DFT results

formula; symmetry; functional; heat of formation [eV/atom]
BeGa2GeN4; Pc; DFT-r2SCAN; -0.70
half-Heusler YAuSn; F-43m; DFT-r2SCAN; -0.96
triclinic BaGa₂GeTe₅; P1̄, no. 2; DFT-r2SCAN; -0.73
orthorhombic SrLa₂ZnO₅; Pnma, no. 62; DFT-r2SCAN; -3.00
monoclinic ordered Sc₀.₅In₀.₅N; P2/m, no. 10; DFT-r2SCAN; -0.94
triclinic TiGeMoO₆; P1̄, no. 2; DFT-HSE06; -2.25
triclinic Na₂Cd₁₂S₁₅; P1, no. 1; r²SCAN+rVV10; -0.77
trigonal Pd₂Au₃; P3̄m1, no. 164; DFT-r2SCAN; -0.06
monoclinic Sc₄B₃Bi; Cm, no. 8; DFT-r2SCAN; -0.61
trigonal AgSbTe; P3̄m1, no. 164; r²SCAN+rVV10; -0.04
trigonal SrSn₂Sb₂As₄; P3̄m1, no. 164; DFT-r2SCAN; -0.34
triclinic PtInS₄; P1̄, no. 2; r²SCAN+rVV10; -0.39
tetragonal NbCrPt₅; I4/mmm, no. 139; DFT-r2SCAN; -0.56
Ti6IrCu; Pm-3; DFT-r2SCAN; -0.33
LiSiBO4; Pc; DFT-r2SCAN; -2.77
trigonal Zr₃N; P3̄1m, no. 162; DFT-r2SCAN; -1.01